Computed values

formula & symmetry & case & method & remark & result \\
\hline
(112̄0) ZnHgTe₂ surface & R3m, no. 160 & slab thickness = 11.3 Å & HSEsol & - & theoretical minimum vertical band gap 1.468 eV \\
(1 0 0) Ni₂Si surface & Pnma, no. 62 & slab thickness = 9.8 Å & PW91 & doubtful: it includes the strain energy of another functional's geometry & surface energy γ 1.68 J m⁻² \\
Ag₂SbPS₆ & Cm, no. 8 & - & PBEsol & doubtful: the cell and its end members may not have kept one structure & energy of mixing ΔE_mix (reference states: AgPS₃ and AgSbS₃, both in space group C2/m) 3.344 meV per atom \\
GeSc2Te4 & I-4m2 & (100) surface, 11.7 Å film & HSE06 & - & ionization energy 5.06 eV \\